Computed values

Q: What does DFT (r2SCAN) give for Ni<sub>2</sub>TeS<sub>6</sub> (space group No. 162) (remark: doubtful: it includes the strain energy of another functional's geometry)?
A: The formation enthalpy is -0.09 eV atom⁻¹.

Q: What does DFT-PBEsol give for Co<sub>2</sub>Ir<sub>2</sub>Rh (space group No. 85) (superlattice period 2 + 2)?
A: The formation enthalpy is 0.06 eV atom⁻¹.

Q: What does PET-OMAD-S (machine-learned potential) give for MgCd<sub>2</sub>Al (space group No. 63)?
A: The formation enthalpy is 0.00 eV atom⁻¹.

Task: estimate the MS0 result for LaYIr<sub>2</sub>As<sub>2</sub> (space group No. 44) (superlattice period 1 + 1).
Answer: density of states within about 0.4 eV of the Fermi energy 0.575 states/eV per atom

Task: estimate the DFT-PBEsol result for Zr<sub>3</sub>Ta<sub>3</sub>AlIr (space group No. 155) (superlattice period 2 + 2).
Answer: formation enthalpy -0.29 eV atom⁻¹

Q: What does HSE06+D3 give for Al2SeSBrCl (space group Pm) (1 + 1 superlattice)?
A: The median optical transition energy is 8.650 eV.

Task: estimate the DFT (r2SCAN) result for CsRbHfF<sub>4</sub>Br<sub>2</sub> (space group No. 8) (superlattice period 1 + 1).
Answer: formation enthalpy -3.16 eV atom⁻¹

Task: estimate the hybrid DFT (HSE06) result for Ca<sub>2</sub>Eu<sub>2</sub>As<sub>2</sub>O (space group No. 139) (superlattice period 1 + 1).
Answer: cell volume per atom 24.2 Å^3/atom

Q: What does DFT-PBEsol give for Ag<sub>2</sub>CuNiIn<sub>4</sub> (space group No. 187) (superlattice period 2 + 2)?
A: The formation enthalpy is 0.07 eV atom⁻¹.

Q: What does mBJ give for CdHgS<sub>2</sub> (space group No. 160)?
A: The hole conductivity effective mass (directional harmonic mean) is 0.378 mₑ.

Task: estimate the PBEsol+D3(BJ) result for Ag<sub>4</sub>Au<sub>2</sub>InSn (space group No. 156) (superlattice period 1 + 1).
Answer: density of states within about 0.4 eV of the Fermi energy 0.296 states/eV per atom

Task: estimate the DFT (LDA) result for GePoS (space group No. 11).
Answer: density of states within about 0.4 eV of the Fermi energy 0.501 states/eV per atom

Task: estimate the DFT-PBEsol result for Mo<sub>2</sub>Fe<sub>3</sub>Co<sub>2</sub>Ni<sub>3</sub> (space group No. 6) (superlattice period 1 + 1).
Answer: mean separation ⟨d⟩ between iron and its 14 closest neighbors 2.674 Å and mean separation ⟨d⟩ between nickel and its 14 closest neighbors 2.668 Å

Task: estimate the DFT (r2SCAN) result for ScRh<sub>2</sub>NiB (space group No. 123) (remark: doubtful: the average over energy may be far from the value at the Fermi level itself, and can even change the other way).
Answer: density of states within about 0.4 eV of the Fermi energy 0.152 states/eV per atom

Task: estimate the DFT (r2SCAN) result for Hf<sub>2</sub>CuPd (space group No. 25) (superlattice period 3 + 3).
Answer: cell volume per atom 17.4 Å^3/atom

Task: estimate the DFT-PBEsol result for Ti<sub>6</sub>WIr<sub>5</sub> (space group No. 65).
Answer: cell volume per atom 14.7 Å^3/atom